Task: estimate the r2SCAN meta-GGA result for TlRb₅Cl₂Br₄ (Cm).
Answer: mean electron effective mass 0.65 electron masses

Q: What does rVV10 give for SrNaAs (F4̄3m)?
A: The mean electron effective mass is 0.16 electron masses.

Q: What does r2SCAN meta-GGA give for PtSn₂ZrSe₈ (C2)?
A: The mean electron effective mass is 0.71 electron masses.

Q: What does r2SCAN+D3(BJ) give for a two-dimensional crystal of ZrNa₂Cl₆ (R3̄) (3 layers) (remark: doubtful)?
A: The mean electron effective mass is 2.64 electron masses.

Task: estimate the DFT (PBEsol) result for CaSe₂O₅ (C2/c).
Answer: mean electron effective mass 1.87 electron masses

Q: What does N12-SX give for SnAt₂ (P6₃mc)?
A: The mean electron effective mass is 0.20 electron masses.

Q: What does r2SCAN meta-GGA give for In₂AlAs₃ (Cmc2₁)?
A: The mean electron effective mass is 0.06 electron masses.

Q: What does r2SCAN meta-GGA give for LaCuO3 (P21/c) (remark: doubtful)?
A: The mean electron effective mass is 4.22 electron masses.

Q: What does r2SCAN meta-GGA give for 4H-AgI (P6₃mc)?
A: The mean electron effective mass is 0.25 electron masses.
As measured, AgI (phase not stated) has an electron mass of 0.53 m_e (weighted average over directions).

Task: estimate the r2SCAN meta-GGA result for RbNbCl6 (R-3) (remark: doubtful).
Answer: mean electron effective mass 2.09 electron masses

Task: estimate the DFT-LDA result for Zn₂Ge₃O₈ (C2/m).
Answer: mean electron effective mass 0.26 electron masses

Q: What does LAK give for NaKGe₂As₂ (P3m1)?
A: The mean electron effective mass is 0.28 electron masses.

Q: What does r2SCAN+SOC give for Cd₆SSe₄Te (C2)?
A: The mean electron effective mass is 0.10 electron masses.

Q: What does r2SCAN+rVV10+SOC give for InGaSe2Te2 (P1)?
A: The mean electron effective mass is 0.23 electron masses.

Q: What does rVV10 give for Mo2SSe2Te (Cm)?
A: The mean electron effective mass is 0.67 electron masses.

Task: estimate the DFT (PBEsol) result for Ba2TeH2 (I4/mmm).
Answer: mean electron effective mass 0.41 electron masses

Q: What does r2SCAN+D3(BJ) give for TeSe2 (C2)?
A: The mean electron effective mass is 0.15 electron masses.

Q: What does mBEEF give for SnLi₄O₄ (Cmcm)?
A: The mean electron effective mass is 0.58 electron masses.

Q: What does HSEsol give for a two-dimensional crystal of MgBrAt (C2/m) (2 layers)?
A: The mean electron effective mass is 0.23 electron masses.

Task: estimate the DFT (PBEsol) result for InAlSe2 (Pmn21).
Answer: mean electron effective mass 0.21 electron masses

Q: What does r2SCAN meta-GGA give for Y4Zr3O12 (R-3)?
A: The mean electron effective mass is 0.99 electron masses.

Q: What does r2SCAN meta-GGA give for Sn₂Hg₂Ag₄SeS₇ (P1)?
A: The mean electron effective mass is 0.08 electron masses.

Q: What does SOGGA give for CdK₂Cs₂P₂ (R3̄m)?
A: The mean electron effective mass is 0.29 electron masses.

Q: What does DFT (PBEsol) give for RbK₃Cl₈F₄ (I4/mmm)?
A: The mean electron effective mass is 0.48 electron masses.

Q: What does r2SCAN meta-GGA give for Ba₄LiB₃N₆ (Im3̄m)?
A: The mean electron effective mass is 0.55 electron masses.

Q: What does HSE06+D3(BJ) give for a two-dimensional crystal of ScLuS₂Br₂ (Pmm2) (2 layers)?
A: The mean electron effective mass is 1.27 electron masses.

Task: estimate the HISS result for a two-dimensional crystal of Ga₂Te₅ (Cmc2₁) (1 layer) (remark: doubtful).
Answer: mean electron effective mass 0.24 electron masses

Q: What does r2SCAN+rVV10 give for Ge₃SSeTe (Cm)?
A: The mean electron effective mass is 0.15 electron masses.

Q: What does WC give for GaAlSeSTe (Cc)?
A: The mean electron effective mass is 0.36 electron masses.

Q: What does r2SCAN meta-GGA give for Na₃KCs₂I₆ (Cm)?
A: The mean electron effective mass is 0.34 electron masses.

Task: estimate the r2SCAN meta-GGA result for BeSeO (P2₁3).
Answer: mean electron effective mass 0.69 electron masses

Task: estimate the HSE06 hybrid DFT result for FeCdCs₄F₈ (Cmmm).
Answer: mean electron effective mass 0.48 electron masses